Computed values

Formula	Case	Theory	Remark	Lower bound on log10 of the uptake rate on chlorine-terminated silicon relative to SiO$_{2}$ at 150 °C	Lower bound on log10 of the uptake rate on chlorine-terminated silicon relative to SiO$_{2}$ at 250 °C	Lower bound on log10 of the uptake rate on chlorine-terminated silicon relative to SiO$_{2}$ at 350 °C	Upper limit at 150 °C of log10(uptake rate on Cl-terminated Si / uptake rate on SiO$_{2}$)	Upper limit at 250 °C of log10(uptake rate on Cl-terminated Si / uptake rate on SiO$_{2}$)	Upper limit at 350 °C of log10(uptake rate on Cl-terminated Si / uptake rate on SiO$_{2}$)
Cl/Si(100)-(2×1) (1 Cl per dimer atom) vs a-SiO$_{2}$ (OH density 4.1 nm⁻²)	initial uptake of RuO4 with no inhibitor, partial pressure of the precursor: 10 Pa	transition-state theory on rev-vdW-DF2//r2SCAN+rVV10 (no better than guessing on published processes)	this method missed its lab check on sticking probabilities; first steps on ideal surfaces, not a film's selectivity; one patch of a glass that a learned potential made; the limits are for a further step that takes 1 s or no time; the slab has a lower form; this approach missed its lab check on selectivity; uptake on Cl-terminated Si may be too high	12.2	10.7	9.6	24.7	23.1	21.9